Computed values

Formula  Space group  Method  Result
Zr₁₂O₂₃  #1  DFT-r2SCAN  calculated VBM–CBM gap 1.44 eV
VCr2MnAl  R3m  DFT-r2SCAN  cell volume per atom 13.2 Å^3/atom